Computed values

gallium on the hafnium site near the interface of a-HfO2 on a-InGa3Zn2O8, 6.1 Å from interface 1 in a-HfO2, coordinated by 7 O; HSE06 (remark: one site in one model; this method missed its lab check); isotropic 17O hyperfine splitting constant of the atom bearing the most spin density, in the 0 charge state -42.2 MHz
O_i near the a-Al2O3/a-InGaZnO4 interface, 0.9 Å from interface 2 in a-Al2O3, bonded to 2 O for q = +2 and to 3 Al for q = -2; HSE06 (remark: one site in one model; this method missed its lab check); isotropic 17O hyperfine splitting constant of the atom bearing the most spin density, in the -1 charge state -48.3 MHz
V_O with 2 Y on 2 neighbouring Hf sites near the m-HfO2(001)/a-SiO2 interface, at a depth of 0.2 Å in monoclinic HfO2 from interface 1; HSE06 (remark: one site in one model; the defect moves or rebonds away from this site; this method missed its lab check); isotropic 17O hyperfine splitting constant of the atom bearing the most spin density, in the +1 charge state -40.9 MHz
In on Si's site near the interface of amorphous SiO2 on amorphous InGaZnO4, 5.5 Å into the amorphous SiO2 from interface 1, at a site bonded to 4 O; HSE06 (remark: one site in one model; this method missed its lab check); isotropic 17O hyperfine splitting constant of the atom bearing the most spin density, in the 0 charge state -49.6 MHz
O_i near the a-HfO2/a-In2O3 interface, 2.4 Å into amorphous HfO2 from interface 1, bonded to 1 Hf + 2 O at charge +2 and to 2 Hf + 2 In at charge -2; HSE06 (remark: one site in one model; the defect moves or rebonds away from this site; this method missed its lab check); isotropic 17O hyperfine splitting constant of the atom bearing the most spin density, in the +1 charge state -80.1 MHz
V_O with 2 added F near the a-Al2O3/a-SiO2 interface, at a depth of 1.7 Å in amorphous SiO2 from interface 1; HSE06 (remark: one site in one model; this method missed its lab check); isotropic 17O hyperfine splitting constant of the atom bearing the most spin density, in the +1 charge state -51.9 MHz
interstitial O near the interface of amorphous ZrO2 on amorphous Al2O3, 2.7 Å into the amorphous Al2O3 from interface 1, bonded to 1 Al + 1 O at charge +2, bonded to 2 Al + 1 Zr at charge -2; HSE06 (remark: one site in one model; this method missed its lab check); isotropic 17O hyperfine splitting constant of the atom bearing the most spin density, in the +1 charge state -59.3 MHz
interstitial O near the interface of amorphous HfO2 on amorphous In3GaZn2O8, 4.3 Å into the amorphous In3GaZn2O8 from interface 2, bonded to 1 In + 2 O at charge +2, bonded to 3 In + 1 Zn at charge -2; HSE06 (remark: one site in one model; its depth differs with its charge; this method missed its lab check); isotropic 17O hyperfine splitting constant of the atom bearing the most spin density, in the +1 charge state -50.9 MHz
O_i near the a-HfO2/a-InGaZnO4 interface, 4.5 Å deep in the amorphous InGaZnO4 measured from interface #2, number of bonds: 2 to O for charge +2 e, 1 to In and 2 to Zn for charge -2 e; HSE06 (remark: one site in one model; its depth differs with its charge; this method missed its lab check); isotropic 17O hyperfine splitting constant of the atom bearing the most spin density, in the -1 charge state -54.4 MHz
interstitial N near the interface of SiO2 on Si3N4, 1.7 Å into the amorphous SiO2 from interface 1, bonded to 3 Si at charge +1, bonded to 2 Si at charge -3; HSE06 (remark: one site in one model; the defect moves or rebonds away from this site; this method missed its lab check); isotropic 17O hyperfine splitting constant of the atom bearing the most spin density, in the 0 charge state -46.7 MHz